{"compound": "lead oxide (Pb3O4)", "space_group": "Pbam, No. 55", "system": "Cu-for-Pb substitution (Cu_Pb) (site 2 of 2), 1 in 12", "method": "PBEsol+DMFT", "largest lasting moment of a d shell in the paramagnet [μB]": 0.844, "largest instantaneous moment of a d shell [μB]": 0.940}
{"compound": "MgYPdAu", "space_group": "F-43m", "system": "(110) surface, 9.6 Å film", "method": "r2SCAN+SOC", "remark": "doubtful: it includes the strain energy of another functional's geometry", "surface energy [J/m²]": 1.05}
{"compound": "La2BiTe", "space_group": "R-3m", "system": "(11-20) surface, 6.9 Å film", "method": "PBEsol", "density of states within about 0.2 eV of the Fermi level [states/eV per atom]": 0.532}
{"compound": "Mg2NiAg", "space_group": "P4/mmm", "system": "(110) surface, 19.5 Å film", "method": "r2SCAN", "work function [eV]": 4.02}
{"compound": "(001)-oriented CrB-type YSi surface", "system": "11.4 Å film", "method": "LDA", "work function [eV]": 3.44}
{"compound": "MgPtGa3", "space_group": "I4mm", "system": "(100) surface, 7.6 Å film", "method": "r2SCAN", "surface energy [J/m²]": 0.94}
{"compound": "Sc4CSe2S", "space_group": "I-4m2, No. 119", "method": "PET-OMat-S (machine-learned potential)", "remark": "doubtful: the cell and its end members may not have kept one structure", "energy of mixing from Sc4CS3 and Sc4CSe3 in the I4/mmm structure [meV/atom]": 8.515}
{"compound": "NiCuAl", "space_group": "Cmcm", "system": "(001) surface, 9.5 Å film", "method": "PBEsol", "work function [eV]": 4.79}
{"compound": "mercury selenide (HgSe)", "system": "neutral Se vacancy defect (Vac_Se) in a sheet, 32-atom cell", "method": "HSE06", "calculated widest gap near the Fermi level [eV]": 1.652, "calculated gap between filled and empty levels [eV]": 1.652}
{"compound": "Cu3Sn intermetallic", "space_group": "P6_3/mmc, No. 194", "system": "Pb-for-Cu substitution (Pb_Cu), 1 in 18", "method": "PBEsol", "density of states within about 0.4 eV of the Fermi level [states/eV per atom]": 0.266}
{"compound": "(010)-oriented Al2Si2O7 surface", "space_group": "P2_1/c, No. 14", "system": "9.3 Å film", "method": "PBEsol", "electron affinity [eV]": 3.77}
{"compound": "Zr3Fe2Rh intermetallic", "space_group": "P4/mmm, No. 123", "method": "HSE06", "remark": "doubtful: it includes the strain energy of another functional's geometry", "formation energy [eV per atom]": -0.32}
{"compound": "NbW2Mo8 intermetallic", "space_group": "C2/m, No. 12", "system": "neutral interstitial C (C_i), 33-atom cell, from the pure elements", "method": "HSE06", "remark": "doubtful: it includes the strain energy of another functional's geometry", "formation energy [eV]": 1.11}
{"compound": "WRhPtNi intermetallic", "space_group": "I-4m2, No. 119", "method": "PBEsol", "density of states within about 0.4 eV of the Fermi level [states/eV per atom]": 0.744}
{"compound": "CdCo2F6", "space_group": "P-31m", "method": "PBEsol", "remark": "doubtful", "calculated widest gap near the Fermi level [eV]": 0.393}
{"compound": "Sc25Cd2N27", "space_group": "R-3m", "system": "far pair", "method": "BEEF-vdW", "density of states within about 0.4 eV of the Fermi level [states/eV per atom]": 0.222}
{"compound": "ScCo2In intermetallic", "space_group": "P4/mmm, No. 123", "system": "neutral Co vacancy defect (Vac_Co), 32-atom cell, from the pure elements", "method": "PET-OMat-S (machine-learned potential)", "formation energy [eV]": 0.50}
{"compound": "C49-TiSi2", "system": "neutral Ti vacancy defect (Vac_Ti), 30-atom cell", "method": "PBEsol", "density of states within about 0.4 eV of the Fermi level [states/eV per atom]": 0.287}
{"compound": "Lu2Ge2O7", "space_group": "C2/m, No. 12", "method": "MACE-MPA-0+D3(BJ) (machine-learned potential)", "shear modulus (Hill average) [GPa]": 53.31, "Young's modulus (Hill average) [GPa]": 142.6, "Poisson's ratio (Hill average)": 0.338, "longitudinal speed of sound in a polycrystal [km/s]": 5.659, "transverse speed of sound in a polycrystal [km/s]": 2.802, "elastic Debye temperature [K]": 393.2}
{"compound": "Y2Ni3", "space_group": "Cmce", "system": "(110) surface, 8.8 Å film", "method": "vdW-DF-cx", "remark": "doubtful: it includes the strain energy of another functional's geometry", "surface energy [J/m²]": 1.80}
{"compound": "Sr2NH", "space_group": "P-3m1, No. 164", "method": "WC", "calculated band gap [eV]": 1.76}
{"compound": "Y5CuIn4 intermetallic", "space_group": "P4/mmm, No. 123", "method": "WC", "density of states within about 0.2 eV of the Fermi level [states/eV per atom]": 0.723}
{"compound": "strontium gold tin sulfide (SrAu2SnS4)", "space_group": "I222, No. 23", "system": "(010)-oriented surface, 19.0 Å film", "method": "HSE06", "calculated smallest direct gap [eV]": 2.059}
{"compound": "(010)-oriented KCN surface", "space_group": "Cc, No. 9", "system": "10.9 Å film", "method": "LDA", "ionization energy [eV]": 6.09}